Calculated properties

Compound & Symmetry & Functional & Remark & Result \\
\hline
FeRhCu2 & I-4m2 & DFT-r2SCAN & - & interband contribution to ε$_{2}$ at 0.5 eV 26; interband contribution to ε$_{2}$ at 0.75 eV 23; interband contribution to ε$_{2}$ at 1 eV 30; interband contribution to ε$_{2}$ at 1.25 eV 35; interband contribution to ε$_{2}$ at 1.5 eV 35; interband contribution to ε$_{2}$ at 2 eV 25 \\
La$_{8}$FeCo$_{2}$ & C2/m & DFT-r2SCAN & - & per-atom electron population of the occupied Co(3d) states 7.9; occupied Co 3d band center relative to the Fermi level -1.67 eV \\
Y$_{6}$ScS$_{8}$ & Fm$\bar{3}$m & DFT-r2SCAN & - & formation energy per atom -2.33 eV per atom \\
Sc$_{2}$ZnIn & P4/mmm & DFT-r2SCAN & - & closest Sc–Zn contact distance 2.89 angstrom; closest Sc–In contact distance 3.07 angstrom \\
FrNdSe2 & R-3m & r2SCAN+rVV10 & - & closest Nd–Se contact distance 2.98 angstrom; closest Fr–Se contact distance 3.66 angstrom \\
PbZn$_{4}$SiTeO$_{10}$ & Pnma & DFT-r2SCAN & - & EFG tensor eigenvalue V$_{zz}$ for Pb -14.4 ×10²¹ V/m²; EFG asymmetry parameter η at the Pb site 0.27; EFG tensor eigenvalue V$_{zz}$ for Si -0.70 ×10²¹ V/m²; EFG asymmetry parameter η at the Si site 0.06; EFG tensor eigenvalue V$_{zz}$ for Te 6.62 ×10²¹ V/m²; EFG asymmetry parameter η at the Te site 0.77 \\
Ti$_{4}$Sb & Imma & DFT-r2SCAN & - & second-order elastic constant C$_{11}$ 208 GPa; second-order elastic constant C$_{12}$ 63.6 GPa; second-order elastic constant C$_{13}$ 78.7 GPa; second-order elastic constant C$_{22}$ 242 GPa; second-order elastic constant C$_{23}$ 36.0 GPa; second-order elastic constant C$_{33}$ 223 GPa \\
TiPdCu & Pnma & DFT-r2SCAN & - & average Bader volume per Ti atom 9.8 Å^3; average Bader volume per Pd atom 18.8 Å^3; average Bader volume per Cu atom 14.1 Å^3 \\
C$_{5}$H$_{16}$NO$_{5}$P & P$\bar{1}$ & r2SCAN+rVV10 & - & electron band mass 0.95 m_0 \\
V$_{2}$Co$_{3}$Rh$_{3}$ & Pmmm & DFT-r2SCAN & metallic, and in good metals electrons carry most of the heat & bulk-to-shear modulus ratio 1.98; speed of sound (longitudinal) 6.06 km s⁻¹; S-wave velocity V$_{S}$ 3.33 km s⁻¹; average sound velocity 3.71 km s⁻¹; Debye temperature (Θ$_{D}$) 476 K; minimum lattice contribution to the thermal conductivity 1.3 W m-1 K-1 \\
AgAl$_{5}$ & P$\bar{3}$m1 & DFT-r2SCAN & - & wavelength of the reflectance dip 690 nm; R at the reflectance dip 82 % \\
La$_{4}$GeBiTe$_{2}$ & P2/m & r2SCAN+rVV10 & - & second-order elastic constant C$_{46}$ 20.0 GPa \\